## monoclinic K2TeS4 (space group C2/m)
r²SCAN+rVV10 results
E_hull: 12 meV per atom
cohesive energy E_c: 3.13 eV/atom
crystal density: 3.00 g/cm³
formation energy with SOC: -0.746 eV/atom

## cubic Fe3Ni2N (space group P4_132)
r²SCAN results
Fe–N nearest-neighbor distance: 1.96 Å
first-neighbor distance r(Ni–Ni): 2.33 Å

## monoclinic TaOIBrCl (space group C2/m)
r²SCAN+rVV10 results
Ta–O nearest-neighbor distance: 1.92 Å
Ta–Cl nearest-neighbor distance: 2.28 Å
Ta–I nearest-neighbor distance: 2.65 Å
Ta–Br nearest-neighbor distance: 2.70 Å

## monoclinic CdInO(AsO4) (space group C2/c)
r²SCAN results
energy offset between the first and second valence bands: 0.05 eV

## monoclinic Cr2VSe4 (space group C2/m)
r²SCAN results
largest sphere-integrated spin magnetic moment: 2.80 Bohr magnetons

## orthorhombic La4AlSi3 (space group Pmm2)
r²SCAN results
EFG tensor eigenvalue V_zz for Al: 1.08 ×10²¹ V/m²
Al quadrupolar asymmetry parameter η_Q: 0.36
absolute value of eQV_zz/h at the aluminum nucleus: 3.82 MHz
Al NQR frequency ν_NQR (highest line): 1.12 MHz

## C14H12Cl6Si2 (space group P-1)
r²SCAN+rVV10 shifted to the HSE06 gap results
photon energy hν at the 1 per micron onset of direct absorption: 5.23 eV
calculated blueshift of the absorption onset from the bandgap: 0.09 eV
photon energy hν at the 10 per micron onset of direct absorption: 5.30 eV
direct-transition absorption coefficient α(589 nm): 0.00 per μm
ideal solar cell efficiency for a 0.5 μm thick absorber with direct absorption only: 0.0 %

## Cs5Sb8 (space group P21/c)
r²SCAN+rVV10 results
mean Bader effective charge Q_B of Cs: 0.73 e
mean Bader effective charge Q_B of Sb: -0.45 e

## monoclinic Bi2Sn4Se7 (space group C2/m)
r²SCAN+rVV10 results
calculated E_gap: 0.00 eV

## orthorhombic La2MnRhSi4 (space group Amm2)
r²SCAN results
enthalpy of formation: -0.82 eV/atom

## tetragonal CoIn2Te4 (space group I-42m)
r²SCAN+rVV10 results
EFG tensor eigenvalue V_zz for Co: 0.147 ×10²¹ V/m²
Co quadrupolar asymmetry parameter η_Q: 0.52
absolute value of eQV_zz/h at the cobalt nucleus: 1.49 MHz
Co NQR frequency ν_NQR (highest line): 0.311 MHz
EFG tensor eigenvalue V_zz for In: -1.49 ×10²¹ V/m²
In quadrupolar asymmetry parameter η_Q: 0.02

## tetragonal Ti2NbFe (space group P4/mmm)
r²SCAN results
magnetisation μ_0M: 0.052 T
P(E_F): 13 %

## monoclinic Sb3TeCl7 (space group Cm)
r²SCAN+rVV10 results
mean atomic volume: 32.3 A^3/atom

## tetragonal Mn2FeNiN (space group P4/mmm)
r²SCAN results
3d-projected electron count per Mn site in the occupied bands: 5.6
Mn 3d-band center vs. E_F (occupied states): -2.84 eV
3d-projected electron count per Fe site in the occupied bands: 6.5
Fe 3d-band center vs. E_F (occupied states): -3.30 eV
3d-projected electron count per Ni site in the occupied bands: 8.9
Ni 3d-band center vs. E_F (occupied states): -1.89 eV

## orthorhombic NbNiAs2 (space group Pnma)
r²SCAN results
C44: 93.4 GPa
C55: 74.8 GPa
C66: 122 GPa

## Ba7BrClF12 (space group P-6)
r²SCAN results
mean atomic volume: 19.7 A^3/atom

## Ti6C2O2N (space group C2/m)
r²SCAN results
CIELAB lightness: 80
CIE a*: -1
b* coordinate in CIELAB colour space: 7
CIELAB chroma C*: 7

## BaCu2Ge (space group Pmmn)
r²SCAN results
interband ε_2 at 3 eV: 9.8
interband ε_2 at 5 eV: 6.1

## Tl4PoO (space group P21/m)
r²SCAN+rVV10 results
2p-projected electron count per O site in the occupied bands: 4.9
O 2p-band center vs. E_F (occupied states): -3.03 eV

## monoclinic Sr2YScSe4 (space group P2/m)
r²SCAN+rVV10 results
reflectivity at 450 nm: 10 %
reflectivity at 550 nm: 6 %
reflectivity at 633 nm: 17 %
reflectivity at 650 nm: 21 %

## trigonal CsPbPuI6 (space group P312)
r²SCAN+rVV10 results
electron DOS mass m_de: 17 m₀
N_C (300 K): 1.8e+21 cm^-3
splitting between the lowest CB and the next like-spin CB: 0.01 eV
energy offset to the CBM of the other spin channel: 1.70 eV
valence-band density-of-states effective mass: 17 m₀
valence-band effective DOS at 300 K: 1.8e+21 cm^-3

## orthorhombic Nb2Ru5Ir (space group Pbam), 193Ir Mössbauer spectrum
r²SCAN results
Ir isomer shift relative to Ir metal: 1.30 mm/s

## tetragonal Sr2CeN2Cl2 (space group I4/mmm)
r²SCAN results
electron DOS mass m_de: 30 m₀
N_C (300 K): 4.2e+21 cm^-3
splitting between the lowest and second-lowest conduction bands: 0.00 eV
effective mass (holes): 1.2 m₀
valence-band density-of-states effective mass: 12 m₀
valence-band effective DOS at 300 K: 1e+21 cm^-3

## monoclinic Hf2Ti4C3S3 (space group C2/c)
r²SCAN results
S 3p-band center vs. E_F (occupied states): -5.22 eV